First-principles data

TlGeI3 [No. 63], neutral Ge_I defect (site 2 of 2), simulation box of 30 atoms | optB86b-vdW | total spin magnetic moment of the cell: 0.998 μB | max. atomic spin moment ms: 0.191 μB